Calculated properties

Task: estimate the TASK result for an O vacancy near the a-Al₂O₃/SnO(001) interface (within SnO, 2.7 Å from interface no. 1) (remark: one site in one model; one charge is only metastable; includes a wider rearrangement of the stack; a lower state of another sort isn't counted; the same calculation in HSE06 missed its lab check).
Answer: thermodynamic charge-state transition energy (+2/+1) from the valence band top of SnO 1.07 eV and thermodynamic charge-state transition energy (+2/0) from the valence band top of SnO 0.91 eV